DFT results

amorphous InGaZnO4 (cooled at 3 K/ps), O atom (bonded to 1 In, 1 Ga and 1 Zn at 1.83 to 2.08 Å), defect-free, quenched sample 7 by r2SCAN with semicore states (remark: such values missed their lab check; a learned potential made the glass) => quadrupole coupling C_Q of ¹⁷O 5.79 MHz